DFT results

Q: What does LDA give for CoPt3Ni4 in Imm2?
A: The density of states within about 0.2 eV of the Fermi level is 1.495 states/eV per atom, the spin polarisation near the Fermi level is -47.22 % and the largest spin moment on one atom is 1.744 μB.

Q: What does AM05 give for AgLiIn2Te4 in C2?
A: The computed band gap is 0.88 eV.

Q: What does PBEsol give for CoFe8Pd3 in P2/m?
A: The magnetic moment is 1.98 μB per atom.

Task: estimate the PBEsol result for Sc2Ag in I4/mmm.
Answer: density of states within about 0.2 eV of the Fermi level 1.903 states/eV per atom and mean Fermi velocity 1.952 10⁵ m/s

Task: estimate the r2SCAN result for TaCrIr6 in P4/mmm.
Answer: density of states within about 0.2 eV of the Fermi level 0.617 states/eV per atom, spin polarisation near the Fermi level 36.28 % and largest spin moment on one atom 2.537 μB

Task: estimate the HISS result for MgNi2Te3 in P6322 (+1.6% biaxial strain in the (0001) plane, other dimensions held).
Answer: computed band gap 0.00 eV

Task: estimate the r2SCAN result for TiIr4Cu in F-43m.
Answer: lowest optical phonon at the zone centre (negative if imaginary) -97.75 cm⁻¹

Task: estimate the PBEsol result for Nb4Pd4Si3Ge in Pm (-3.6% uniaxial strain along [010], other dimensions held).
Answer: computed band gap 0.00 eV

Q: What does r2SCAN give for Mo3Co2NiSi3 in P3m1 (+2% uniaxial strain along [1-100])?
A: The density of states within about 0.2 eV of the Fermi level is 0.513 states/eV per atom, the energy relative to the unstrained cell is 1.487 meV/atom and the uniaxial stress, positive in tension is 1.910 GPa.

Task: estimate the LDA result for Ru3CoPtNi in P4mm (remark: doubtful: it includes the strain energy of another functional's geometry).
Answer: formation energy 0.15 eV per atom

Q: What does r2SCAN+D3(BJ) give for zirconium triselenide (ZrSe3) in P21/m (+2% biaxial strain in the (001) plane)?
A: The onset of strong absorption (10 per μm) is 1.851 eV, the reflectance at 589 nm is 31.20 %, the refractive index at 589 nm is 3.409, the extinction coefficient at 589 nm is 0.618, the refractive index at 193 nm is 1.526 and the extinction coefficient at 193 nm is 2.140.

Task: estimate the PBEsol result for Pb2SnTi3O9 in Cmmm.
Answer: median energy of the optical transitions 4.814 eV